crystal  symmetry  method  energy difference ΔE with respect to the Cmcm phase [meV/atom]
rock-salt tin telluride  No. 225  optB88-vdW  -31.00
rock-salt silver chloride  No. 225  GGA-PBE  -33.75